Computed values

Task: estimate the PBE+D3(BJ) result for HfSSe (P2/m, No. 10) (under uniaxial strain of -0.5% in the [001] direction).
Answer: theoretical minimum direct energy gap 0.652 eV

Q: What does MACE-MPA-0 (machine-learned potential) give for Ni$_2$Si$_5$ (P4/mmm, No. 123)?
A: The bulk elastic modulus is 128 GPa.

Experiment gives SiC (α, P63mc) an electron mass of 0.62 m_e (weighted average over directions).
Task: estimate the r2SCAN meta-GGA result for 51R-SiC.
Answer: m$_e$* 0.47 m_0

Task: estimate the PBE+U result for Fe$_3$SO$_6$ (R3, No. 146).
Answer: a 5.363 Å and c-axis lattice parameter 15.02 Å

Q: What does GLLB-SC give for AlBN$_2$ (Pmm2, No. 25) (remark: doubtful)?
A: The directional harmonic mean hole mass ⟨1/m$_h$*⟩⁻¹ is 1.100 m_0.

Q: What does PBE+U give for EuNd$_2$FeGe$_2$ (Pnma, No. 62)?
A: The formation energy per atom is -0.50 eV per atom.

Task: estimate the DFT (PBE) result for Fe$_2$Pt$_3$Co$_3$ (P4mm, No. 99) (remark: doubtful: it includes the strain energy of another functional's geometry).
Answer: formation energy per atom -0.10 eV per atom

Task: estimate the DFT (PBE) result for Cu$_2$BiSbS$_4$ (P2$_1$/m, No. 11).
Answer: cell volume per atom 21.9 Å3/atom

Task: estimate the r2SCAN meta-GGA result for ZnTiAg$_2$ (Fm$\bar{3}$m, No. 225).
Answer: crystallographic density D$_x$ 8.498 g/cm3, mean nearest-neighbor separation 2.754 Å, a 6.359 Å and average distance from the Ag site to its 8 nearest neighbors 2.754 Å

Task: estimate the PBE+D3(BJ) result for ordered TiS$_{0.25}$Se$_{1.25}$Te$_{0.5}$ (Pm, No. 6).
Answer: crystallographic density D$_x$ 5.510 g/cm3, mean nearest-neighbor separation 2.554 Å, a 6.024 Å, unit-cell edge length b 3.486 Å, c-axis lattice parameter 12.54 Å and β (conventional cell) 90.02 degrees

Task: estimate the DFT (PBEsol) result for InGa$_2$N$_3$ (Cm, No. 8) (ε = -3% along [010], all other strain components zero) (remark: doubtful).
Answer: directional harmonic mean hole mass ⟨1/m$_h$*⟩⁻¹ 0.253 m_0

Task: estimate the r2SCAN meta-GGA result for Li4Cd2SnGeS8 (Pm).
Answer: cell volume per atom 22.1 Å3/atom

Task: estimate the r2SCAN meta-GGA result for ordered In$_{0.25}$Sc$_{0.75}$N (Pmm2, No. 25) ((001) biaxial strain, ε = +1%).
Answer: m$_e$* 0.77 m_0

Q: What does DFT (PBEsol) give for cubic perovskite CaNbO$_3$?
A: The density of electronic states g(E) within roughly 0.2 eV on either side of the Fermi level is 0.240 states/eV per atom.

Q: What does DFT (PBEsol) give for InGa$_2$As$_2$Sb (P3m1, No. 156) (under uniaxial strain of +1.2% in the [1$\bar{1}$00] direction)?
A: The strain-induced change in total energy is 0.857 meV per atom and the uniaxial stress (tension positive) is 0.907 GPa.

Task: estimate the DFT (PBEsol) result for ordered Hg$_{0.6}$Zn$_{0.4}$Se$_{0.2}$Te$_{0.8}$ (R3m, No. 160) ((0001) biaxial strain, ε = -1%).
Answer: a 4.375 Å, c-axis lattice parameter 54.81 Å, crystallographic density D$_x$ 7.247 g/cm3, mean nearest-neighbor separation 2.666 Å, shortest Te nearest-neighbour distance 2.616 Å and longest Te bond length in the first coordination shell 2.782 Å

Q: What does GFN1-xTB (tight binding) give for Pb$_3$CdTe$_4$ (R$\bar{3}$m, No. 166)?
A: The lowest zone-center optical phonon frequency (negative if imaginary) is 54.53 cm⁻¹.

Q: What does PET-MAD-S 1.6 (machine-learned potential) give for CsKAgTlCl$_6$ (P4/nmm, No. 129)?
A: The cell volume per atom is 29.2 Å3/atom.

Task: estimate the DFT (PBE) result for Mo2RhPt (P3m1).
Answer: cell volume per atom 15.4 Å3/atom

As measured, unstrained BN (cubic, F-43m) has an electronic permittivity of 4.5 (300 K).
Q: What does DFT (PBEsol) give for w-BN (ε$_{biax}$ = +3% in the (0001) plane, all other strains zero)?
A: The lowest zone-center optical phonon frequency (negative if imaginary) is 464.4 cm⁻¹ and the mean high-frequency relative permittivity is 4.632.

Task: estimate the SCAN result for a nanosheet of MoS$_2$ (uniaxially strained in-plane by +1%, normal to a shortest lattice vector).
Answer: ionization potential (IP) 6.15 eV

Q: What does r2SCAN+D3(BJ)-ATM give for ordered W$_{0.5}$Mo$_{0.5}$Te$_2$ (P$\bar{6}$m2, No. 187) (remark: doubtful)?
A: The directional harmonic mean hole mass ⟨1/m$_h$*⟩⁻¹ is 0.532 m_0.

Task: estimate the DFT (PBE) result for a nanosheet of ordered MoSeTe$_{0.5}$S$_{0.5}$ (ε$_{biax}$ = +3% in plane) (remark: without LO-TO splitting).
Answer: top zone-centre optical mode 322 cm⁻¹

Q: What does rev-vdW-DF2 give for ordered MoS$_{0.25}$Te$_{1.75}$ (P3m1, No. 156)?
A: The cell volume per atom is 24.3 Å3/atom.

Task: estimate the r2SCAN meta-GGA result for BaCl$_2$ (Fm$\bar{3}$m, No. 225) (in the unit cell of SrCl$_2$).
Answer: ν$_{VRH}$ 0.395, aggregate compressional wave velocity V$_P$ 4.478 km/s, aggregate shear-wave velocity V$_S$ 1.869 km/s and θ$_D$ from the mean sound velocity 206.1 K

Task: estimate the PBE+D4 result for ordered Mg$_{0.75}$Zn$_{0.25}$O (P3m1, No. 156).
Answer: directional harmonic mean hole mass ⟨1/m$_h$*⟩⁻¹ 1.024 m_0

Task: estimate the PBE+D3 result for ordered In$_{0.5}$Ga$_{0.5}$N (P3m1, No. 156) (under uniaxial strain of +2.4% in the [0001] direction) (remark: without LO-TO splitting).
Answer: top zone-centre optical mode 608 cm⁻¹

Q: What does DFT (PBEsol) give for Ba$_3$ZrTi$_2$O$_9$ (P4/mmm, No. 123)?
A: The cell volume per atom is 13.3 Å3/atom.

Task: estimate the HSE06@PBE result for Cs2PdI6 (I4/mmm) (+1% biaxial strain in the (001) plane).
Answer: theoretical bandgap 0.86 eV

Task: estimate the DFT-LDA result for ordered W$_{0.75}$Mo$_{0.25}$S$_{0.5}$Se$_{1.5}$ (Pm, No. 6) (under uniaxial strain of +3% in the [010] direction).
Answer: cell volume per atom 19.5 Å3/atom

Task: estimate the r2SCAN meta-GGA result for SnC (Fm$\bar{3}$m, No. 225).
Answer: density of electronic states g(E) within roughly 0.2 eV on either side of the Fermi level 0.389 states/eV per atom, Fermi-surface average of v$_F$ 6.508 10⁵ m/s, G$_{Hill}$ 108.9 GPa, E$_{Hill}$ 262.5 GPa, stiffness matrix element C11 256.1 GPa and stiffness matrix element C12 94.93 GPa

In the lab, GaN (wurtzite, P63mc) at ambient pressure shows a band gap of 3.4 eV (at Γ).
Q: What does DFT-LDA give for wurtzite GaN (P63mc) (at 9 GPa)?
A: The theoretical bandgap is 2.26 eV.